Simulation summary

Within r2SCAN molecular dynamics, the recoil ejection of Cu from the surface of clean Cu(111) surface after addition of 13.7 H/nm² (kick along the outward normal to the Cu atom, which has 9 Cu-Cu and 3 Cu-H bonds to the surface and lies 0.79 Å below the highest atom, 0.66 nm² cell at 0 K, one trajectory after a recoil of 5.653 eV) is found to have a copper height increase Δh at 13.95 fs of 0.57 Å, a copper height increase Δh at 24.95 fs of 1.00 Å, a copper height increase Δh at 40.35 fs of 1.57 Å, a copper height increase Δh at 55.75 fs of 2.07 Å, a copper height increase Δh at 73.35 fs of 2.53 Å and a copper height increase Δh at 97.55 fs of 3.02 Å.

Within r2SCAN+rVV10, a single Cu adatom on the Co_0.75Ru_0.25 top layer of Co(0001) (remark: this method missed its lab check on metal adatoms; the added element's arrangement is assumed) is found to have an E$_{ad}$, free-atom reference (negative for exothermic adsorption) of -3.426 eV.

Within r2SCAN+rVV10//rev-vdW-DF2, the reaction CH2CHCHCH2O* → CH2CHCHCH2* + O* on Ru(0001) (remark: the same calculation in rev-vdW-DF2 missed its lab check) is found to have an intrinsic activation energy of the surface step, from the adsorbed reactant of 0.75 eV.

Within B2GP-PLYP-D3(BJ)//ωB97X-D3(BJ), gaseous SbO2⁺ (triplet, cation of: antimony dioxide) (remark: the singlet is spin-contaminated, so the true gap is probably about twice this; a ground state's spin is unsure) is found to have an E(singlet) − E(triplet) of 0.05 eV.

Within r2SCAN+rVV10//rev-vdW-DF2, the reaction acac* + O* → CH3C(O)CC(CH3)O* + OH* on Mo(110) (acac: acetylacetonate) (remark: not checked against measurements) is found to have a reaction energy for separately adsorbed reactants and products of 0.63 eV.

Within HSE06, the Sn$_{In}$–Li$_{Zn}$ complex in InGaZnO$_4$ (P2/m, no. 10) (with its cations ordered, in its lowest form at each charge) (remark: the pair may not be bound; the supercell may bias an open shell's anisotropy; not checked against measurements) is found to have a ∂E^f/∂ε$_{biax}$, (001) plane, tensile ε > 0, q = +2, E$_F$ = VBM of 158 meV/% and a dE^f/dε under [100] uniaxial tension, charge state +2, E$_F$ = E$_V$ of 29 meV/%.

A B$_{i}$ center in monoclinic HfO$_2$ (net spin 1 μB at charge +2 and 0 μB at charge +1, in a metastable form at charge +1) was studied in r2SCAN + one-dimensional multiphonon theory with HSE06 coupling (remark: one charge is never the lowest (negative U); the host also self-traps holes; such values missed their lab check badly, and real capture can be far faster), where its direct NMP hole capture cross section, 300 K, charge state +1 equals 1.2e-21 cm².

A regular Si-Si bond with added H (charge -1; 1.2 Å into the Si from the interface; nearest its centre are H at 0.5 Å, Si at 2.0 Å and O at 2.5 Å) in a stack of nitrided Si(001)/SiO$_2$ stack was studied in PBEsol on HSE06 geometries (remark: atoms' shifts narrowly missed their lab check; one small model of the interface; atoms move off their sites), where its defect-induced initial-state Si 2p core-level shift for one atom 2.0 Å from the defect center equals -0.67 eV, its defect-induced initial-state O 1s core-level shift for one atom 2.5 Å from the defect center equals -0.60 eV, its defect-induced initial-state Si 2p core-level shift for one atom 2.5 Å from the defect center equals -0.84 eV, its initial-state contribution to the defect-induced Si 2p binding-energy shift ΔE$_B$ of an individual atom 2.7 Å from the defect center (algebraically lower of 2 distinct shifts at that distance) equals -0.47 eV, its change in Si 2p binding energy on introducing the defect (initial-state model, single atom, higher in value of 2 kinds of site 2.7 Å from the defect centre) equals -0.38 eV and its defect-induced initial-state O 1s core-level shift for one atom 2.8 Å from the defect center equals -0.31 eV.

Ti on Ge's site in diamond-cubic Ge (Fd-3m) (neutral, 1e20 defects/cm³) was studied in r2SCAN + T-matrix and Boltzmann transport (remark: this method missed its lab check), where its 300 K lattice thermal conductivity with phonon MFPs boundary-limited to 20 nm equals 6.67 W/(m K), its 300 K lattice thermal conductivity with phonon MFPs boundary-limited to 100 nm equals 12.4 W/(m K) and its 300 K lattice thermal conductivity with phonon MFPs boundary-limited to 1000 nm equals 20.0 W/(m K).

cerium-doped Hf$_{0.5}$Zr$_{0.5}$O$_2$ in the polar Pca2_1 phase, Ce on 6.25% of cation sites ((111) film at 0% biaxial strain, one quasi-random Hf15Zr15Ce2O64 cell, uniform polarization reversal with the polar and spacer layers swapping roles) was studied in PBEsol (remark: the same calculation in r2SCAN+rVV10 missed its lab check; real films switch at far lower fields), where its intrinsic coercive field from the maximum slope of the switching path, forward equals 12.2 MV/cm and its backward-switching intrinsic E$_c$, from the steepest gradient of the energy–polarization path equals 12.0 MV/cm.

Within RPBE//rev-vdW-DF2, splitting of chemisorbed SiClI into adsorbed SiCl and an iodine adatom on Si-terminated Mo$_3$Si(110) (remark: not checked against measurements) is found to have a reaction energy for separately adsorbed reactants and products of -0.18 eV.

The ligand transfer F* + HBr → Br* + HF, which hands Br to a top Al atom (originally bonded to 3 O and 3 F) on surface-fluorinated α-Al$_2$O$_3$(0001), 15.3 F nm⁻² (1.37 nm² cell) was studied in transition-state theory on HSE06-D3(BJ)//r2SCAN+rVV10 (remark: r2SCAN+rVV10 missed its lab check on barriers; a lower path may exist), where its log10 of the rate of passing over the activation barrier in s⁻¹ per available site, gas reactant at 1 Torr, 150 °C equals -36.1, its log10 of the rate of passing over the activation barrier in s⁻¹ per available site, gas reactant at 1 Torr, 250 °C equals -28.6, its log10 of the rate of passing over the activation barrier in s⁻¹ per available site, gas reactant at 1 Torr, 350 °C equals -23.5, its common logarithm of the elementary-step rate constant in s⁻¹ at 150 °C, referenced to the adsorbed state equals -29.3, its common logarithm of the elementary-step rate constant in s⁻¹ at 250 °C, referenced to the adsorbed state equals -21.5 and its common logarithm of the elementary-step rate constant in s⁻¹ at 350 °C, referenced to the adsorbed state equals -16.2.

Within r2SCAN, an In atom (bonded to 6 O; 3.88 Å from the defect) at an O vacancy holding one H (charge -1; as H on metal; the missing O was bonded to 3 Ga; nearest metals Ga at 1.8 Å, Ga at 1.9 Å, Ga at 2.2 Å, Ga at 3.3 Å and Ga at 3.9 Å) in amorphous InGaO_x (In/Ga = 1/5) (remark: not checked against measurements; a learned potential made the glass; metals trap two of the electrons, and in HSE06 such forms are almost never as stable as charge +1; without the cell's charged background, about 0.2 eV higher per unit of positive charge; with the core hole its sign may differ) is found to have an initial-state In 1s core-level binding energy shift relative to the In average in the defect-free film of -0.27 eV and an initial-state In 1s core-level binding energy shift relative to the same atom in the defect-free structure of 0.05 eV.

Within HSE06 on r2SCAN+rVV10 geometries, antipolar orthorhombic (Pbca) ZrO2 with Ce on 18.8% of the cation sites (stress-free, one quasi-random Zr26Ce6O64 cell) (remark: not checked against measurements) is found to have a calculated E$_{gap}$ (counting any defect levels) of 3.89 eV.

A surface Ru atom (bonded to 6 Al and 4 Ru, and to 3 C of the adsorbate; 0.3 Å above the adsorbate-free surface's top heavy atom) beside reacted thiophene (rearranged) on clean (110)-oriented RuAl surface (coverage 1.00 per nm²) was studied in r2SCAN ΔSCF on r2SCAN+rVV10 geometries (remark: its lab check passed, but had no case like this; other products may be lower), where its ΔBE(Ru 3d5/2) vs. the substrate peak equals 0.56 eV, its Ru 3d5/2 XPS shift due to initial-state effects, measured from the substrate's own peak equals 0.71 eV and its Ru 3d5/2 core-level shift from the substrate line (final-state part only) equals -0.15 eV.

Within ωB97X-D3(BJ), the transition state of the gas-phase silylation IrCp(CO)2 + SiH4 → Ir(SiH3)(CO)2 + CpH (singlet path, step 1 of 2) is found to have a H-C bond distance (bond that forms during the reaction) of 2.69 Å and a Mayer bond order of the new H–C bond made by the reaction of 0.00.